Formula; Space group; Case; Method; Remark; Result; observed
Na2S3; Cmc2_1; -; r2SCAN+rVV10; -; average volume per atom 20.6 Å³ per atom; -
In2TeSe; P3m1; sheet, 2 layers; HSE06@PBE; -; theoretical bandgap 1.38 eV; -
TlIn; R-3m; Cd_Tl, doped with 12.5% cadmium; r²SCAN; -; "unit-cell edge length a 3.384 Å; c 16.70 Å; average distance from the dopant site to its 12 nearest neighbors 3.359 Å; relative change in mean atomic volume -2.152 %"; -
rutile HfO2; P42/mnm; -; GGA-PBE; -; E_form -3.44 eV atom⁻¹; HfO2 (monoclinic, P21/c): formation enthalpy -1144.7 kJ/mol (298 K)
HfGe3Si4O16; P1; -; GGA-PBE; -; CBM effective mass 0.67 m0; -
CuO(101) slab; P4_2/mmc; film 7.6 angstroms in thickness; GGA-PBE; -; γ_surf 0.67 J m-2; -
BaPbCaWO6; I-4; -; r2SCAN+rVV10; -; theoretical bandgap 3.09 eV; -
Pd2GeSi; P2_1/m; -; PET-OMAD-S (machine-learned potential); -; E_form -0.57 eV atom⁻¹; -
TiTaCN; R3m; P substituting for N, 25% P; PBEsol+SOC; -; density of states within about 0.4 eV of the Fermi energy 0.331 states/eV per atom; -
rutile VO2; -; -; revPBE; -; "density of states within about 0.2 eV of the Fermi energy 0.473 states/eV per atom; near-EF spin polarization 98.84 %; largest on-site spin moment 1.045 Bohr magnetons"; -
BaLiTeF; P4/nmm; (100) surface, 8.9 Å film; GGA-PBEsol; -; "average distance from each atom to its closest neighbor 2.607 Å; slab thickness d between the centres of the outermost atoms 6.675 Å; smallest interatomic separation 2.469 Å"; -
AlBN2; Cm; S substituting for N (4-fold site), 1 in 16; rev-vdW-DF2; -; "theoretical maximum bandgap in the neighbourhood of the Fermi energy 2.162 eV; theoretical ε(lowest unoccupied) − ε(highest occupied) 0.000 eV"; -
triclinic RuP4(001) slab; -; film 18.6 angstroms in thickness; GGA-PBE; doubtful: it includes the strain energy of another functional's geometry; γ_surf 1.41 J m-2; -
TiNiAl4; Amm2; (010) surface, 5.9 Å film; GGA-PBEsol; -; density of states within about 0.2 eV of the Fermi energy 0.683 states/eV per atom; -
WAlN2; Cm; -; GGA-PBE; -; E_form -0.47 eV atom⁻¹; -
Cd3Be3S5Se; P3m1; neutral V_S (site 3 of 5), 36 atoms per supercell, pure elements as reference; GGA-PBEsol; -; E_f 4.63 eV; -
Li2AgPb(110) slab; F-43m; film 7.0 angstroms in thickness; LDA; -; density of states within about 0.2 eV of the Fermi energy 0.442 states/eV per atom; -
Ga2Al3As4Sb; R3m; -; PET-OMat-S (machine-learned potential); -; minimum optical phonon frequency ω_min at the Γ point (imaginary modes negative) 38.84 1/cm; -
Cd5S2SeTe2; R3m; -; Stillinger-Weber (force field); -; bulk modulus B0 49 GPa; -
K4PtNiH4; P4/mmm; (110) surface, 5.7 Å film; HSEsol; -; theoretical smallest direct gap 1.240 eV; -
Ga3Te2Se; C2/m; nanosheet, 1 monolayer; LDA; -; electron affinity 3.79 eV; -
B2 FeRh(110) slab; -; film 12.8 angstroms in thickness; GGA-PBEsol; doubtful: it includes the strain energy of another functional's geometry; γ_surf 2.24 J m-2; -
Mg2SnGeN4; Pc; -; PET-OMat-S (machine-learned potential); -; E_form -0.50 eV atom⁻¹; -
YLuTa2O8; P2; Ti_Ta (site 2 of 2), substituted fraction x = 1/4; MACE-MPA-0 (machine-learned potential); -; ΔE_sub 1.53 eV; -
AgFeAs; P4/nmm; (001) surface, 18.3 Å film; r²SCAN; doubtful: it includes the strain energy of another functional's geometry; γ_surf 0.83 J m-2; -
NbW3Te8; Pm; neutral Te vacancy (site 3 of 8), 24-atom cell; rev-vdW-DF2; -; density of states within about 0.4 eV of the Fermi energy 0.419 states/eV per atom; -
Ti3SiO8; P-4m2; -; GGA-PBEsol; -; "frequency of the highest optical mode at Γ in the computed cell 1077 1/cm; enthalpy of mixing ΔH_mix from the I-42d end members SiO2 and TiO2 6.672 meV/atom"; -
Rb2PtC2(11-20) slab; P-3m1; film 11.0 angstroms in thickness; HSE06@PBE; -; IP 2.69 eV; -
zinc-blende GaBi; F-43m; (110) surface, 17.9 Å film; GGA-PBE; doubtful; density of states within about 0.2 eV of the Fermi energy 0.055 states/eV per atom; -
Hf2NbN3; P-3m1; -; GGA-PBE; -; density of states within about 0.4 eV of the Fermi energy 0.340 states/eV per atom; -
Pb3CdS4; Pmmm; Sb_Pb (site 2 of 2), doped with 16.7% antimony; GGA-PBE; -; "unit-cell edge length a 4.106 Å; lattice constant b 5.910 Å; c 8.299 Å; average distance from the dopant site to its 6 nearest neighbors 2.813 Å; relative change in mean atomic volume -1.465 %"; -
InGaAlAs3(010) slab; Cm; film 8.2 angstroms in thickness; GGA-PBEsol; -; electron affinity 4.06 eV; -